Computed values

r2SCAN+rVV10 run on Au(111) on a CaTiO3(001) (orthorhombic perovskite type) substrate (remark: this method failed a lab check: a work of adhesion's change between two substrates) finished: work of interfacial separation per unit area = 0.720 J m-2, adhesion work (no more than twice the surface energy of the metal) = 0.721 J m-2, equilibrium wetting angle θ_eq = 114 °
r2SCAN+rVV10 run on R-3m KLaO2(0001)/P4_2/mnm MgF2(100) interface, coincidence cell 3 finished: interface separation energy = 0.122 J m-2, shortest interatomic distance across the interface = 2.79 Å, interface dipole Δ = -0.585 eV
r2SCAN+rVV10 run on Pnma TiSi(110)/P-4m2 InGaAs2(100) [zincblende (110)] interface (remark: this method failed a lab check: work of separation) finished: interface separation energy = 1.45 J m-2
r2SCAN+rVV10 run on Fm-3m Ag(111)/P-3m1 Ti2O(0001) interface finished: interface separation energy = 3.42 J m-2, shortest interatomic distance across the interface = 2.85 Å, contact potential difference V_CPD = -0.272 eV